DFT results

Within DFT-PBEsol, neutral Li at an interstitial site (Liᵢ) in Ga₄NAs₃ in Amm2, no. 38 (32-atom cell) is found to have a density of states within about 0.4 eV of the Fermi energy of 0.147 states/eV per atom.
Within optB86b-vdW, ZrRh₂Cu in Fm3̄m, no. 225 is found to have a density of states within about 0.4 eV of the Fermi energy of 0.719 states/eV per atom.
Within r²SCAN+D4, a neutral Cu antisite on the Mg site (Cu_Mg) (site 1 of 3) in Mg₆CuGaO₈ in P4/mmm, no. 123 (32-atom cell) is found to have a density of states within about 0.4 eV of the Fermi energy of 0.192 states/eV per atom.
Within r²SCAN+SOC, Bi substituting for Al in CsCl-type RuAl (1 in 16) is found to have a density of states within about 0.4 eV of the Fermi energy of 0.693 states/eV per atom.
Within vdW-DF3-opt1, Mg₂In₄AlZnSn₄ in I222, no. 23 is found to have a density of states within about 0.4 eV of the Fermi energy of 0.382 states/eV per atom.
Sr₈Pd₅Au in I4̄, no. 82 was studied in rev-vdW-DF2, where its density of states within about 0.4 eV of the Fermi energy equals 0.472 states/eV per atom.
A neutral La antisite on the Ni site (La_Ni) (site 1 of 5) in LaScNi₁₀ in Pmmm, no. 47 (24-atom cell) was studied in DFT-PBEsol, where its density of states within about 0.4 eV of the Fermi energy equals 1.067 states/eV per atom, its spin polarization ratio near the Fermi energy equals -8.12 %, its net magnetic moment of the simulation cell (spin only) equals 1.526 Bohr magnetons and its maximum local spin moment equals 0.149 Bohr magnetons.
Within DFT (LDA), a neutral Cu antisite on the Au site (Cu_Au) (next to 1 Au, 1 Cu and 6 Sn) in CoAu₂CuSn₄ in P3m1, no. 156 (32-atom cell) is found to have a density of states within about 0.4 eV of the Fermi energy of 0.509 states/eV per atom.
A Se-on-Sb substitution (Se_Sb) in ordered AlAs₀.₅Sb₀.₅ in C2/m, no. 12 (1 in 18) was studied in optPBE-vdW, where its density of states within about 0.4 eV of the Fermi energy equals 0.363 states/eV per atom.
An Al-on-Pt substitution (Al_Pt) (4-fold site) in La₂Pt₃HfGe₄ in P4̄m2, no. 115 (8.33% Al) was studied in r²SCAN+SOC, where its density of states within about 0.4 eV of the Fermi energy equals 0.343 states/eV per atom.
Within DFT (r2SCAN), Ta3Mo13 in Amm2 is found to have a density of states within about 0.4 eV of the Fermi energy of 0.488 states/eV per atom.
Hf₂ZrNbS₈ in P3̄m1, no. 164 was studied in r²SCAN+SOC, where its density of states within about 0.4 eV of the Fermi energy equals 0.217 states/eV per atom.
Within BEEF-vdW, Fe3CoPtNi3 in Fmmm is found to have a density of states within about 0.4 eV of the Fermi energy of 0.857 states/eV per atom, a spin polarization ratio near the Fermi energy of -47.79 % and a maximum local spin moment of 2.748 Bohr magnetons.
Within DFT-PBEsol, a neutral Zr antisite on the Al site (Zr_Al) (next to 5 Al, 8 Cu and 1 Zr) in ZrCu₇Al₅ in Cm, no. 8 (26-atom cell) is found to have a density of states within about 0.4 eV of the Fermi energy of 0.351 states/eV per atom.
Al substituting for Co in Cr2Co in I4/mmm (1 in 9) was studied in HISS, where its density of states within about 0.4 eV of the Fermi energy equals 0.399 states/eV per atom.
A neutral Ba interstitial (Baᵢ) in BaTi₄S₈ in R3̄m, no. 166 (26-atom cell) was studied in DFT (r2SCAN), where its density of states within about 0.4 eV of the Fermi energy equals 0.586 states/eV per atom.
Within hybrid DFT (HSE06), neutral N at an interstitial site (Nᵢ) in Pt₂Cu₃ in Pm, no. 6 (30-atom cell) is found to have a density of states within about 0.4 eV of the Fermi energy of 0.341 states/eV per atom.
Within DFT (r2SCAN), a Fe-on-Cu substitution (Fe_Cu) in RuCo₂Cu in P4/mmm, no. 123 (1 in 8) is found to have a density of states within about 0.4 eV of the Fermi energy of 0.666 states/eV per atom, a spin polarization ratio near the Fermi energy of -27.08 %, a net magnetic moment of the simulation cell (spin only) of 46.57 Bohr magnetons and a maximum local spin moment of 2.802 Bohr magnetons.
Au₄CuInSn₆ in R3, no. 146 was studied in hybrid DFT (HSE06), where its density of states within about 0.4 eV of the Fermi energy equals 0.342 states/eV per atom.
A Tl-on-Sn substitution (Tl_Sn) in α-SnO (5% Tl) was studied in rVV10, where its density of states within about 0.4 eV of the Fermi energy equals 0.094 states/eV per atom.
A neutral S antisite on the Ge site (S_Ge) in Y₈Ge₃PS₄ in R3̄m, no. 166 (32-atom cell) was studied in optPBE-vdW, where its density of states within about 0.4 eV of the Fermi energy equals 0.259 states/eV per atom.
A Ga-on-Sn substitution (Ga_Sn) in D019 Ti₃Sn in P6₃/mmc, no. 194 (1 in 6) was studied in r²SCAN+D3(BJ)-ATM, where its density of states within about 0.4 eV of the Fermi energy equals 1.036 states/eV per atom.
Ca₂AgGa₃Al₄ in C222, no. 21 was studied in r²SCAN+SOC, where its density of states within about 0.4 eV of the Fermi energy equals 0.254 states/eV per atom.
Within DFT-PBEsol, a Si-on-Al substitution (Si_Al) in RuNiGaAl in Pmmm, no. 47 (1 in 8) is found to have a density of states within about 0.4 eV of the Fermi energy of 0.360 states/eV per atom.